Calculated properties

Crystal, Symmetry, Case, Theory, Result
FePt3, P63/mmc, "neutral V_Pt center, 24-atom cell", r2SCAN meta-GGA, density of states within about 0.4 eV of the Fermi energy 0.729 states/eV per atom; spin polarization near the Fermi level -15.22 %; maximum local spin moment 3.556 Bohr magnetons
TiPd4Al3, R-3m, "neutral Al-on-Ti antisite, 32-atom cell", r2SCAN meta-GGA, density of states within about 0.4 eV of the Fermi energy 0.461 states/eV per atom
BaF6Mo, R-3, "vanadium substitutional on molybdenum, 1 in 4", r2SCAN meta-GGA, density of states within about 0.4 eV of the Fermi energy 0.278 states/eV per atom; spin polarization near the Fermi level 99.79 %; cell spin magnetic moment 7 Bohr magnetons; maximum local spin moment 1.252 Bohr magnetons
La4PPdSe2, P2/m, -, HSE06 hybrid DFT, density of states within about 0.4 eV of the Fermi energy 0.493 states/eV per atom; VRH shear modulus G 31.92 GPa; Young's modulus (Voigt–Reuss–Hill average) 83.03 GPa; highest Gamma-point phonon wavenumber of the calculated cell 260.5 1/cm; Poisson's ratio νH in the Hill approximation 0.301; longitudinal wave velocity of the polycrystalline aggregate 4.222 km/s
LaRu4Y, F-43m, "neutral V_Ru center, 24-atom cell", DFT (PBEsol), density of states within about 0.4 eV of the Fermi energy 1.286 states/eV per atom
CoSiY, P4/nmm, "Hf_Y center, 1 in 8", r2SCAN meta-GGA, density of states within about 0.4 eV of the Fermi energy 0.704 states/eV per atom
ordered Ta0.5Nb0.5C, R3m, "neutral V_Nb center, 28-atom cell", r2SCAN meta-GGA, density of states within about 0.4 eV of the Fermi energy 0.239 states/eV per atom
Co3CuAl4, P4/mmm, "neutral Co vacancy (site 2 of 2), 32-atom cell", MS-B86bl, density of states within about 0.4 eV of the Fermi energy 0.389 states/eV per atom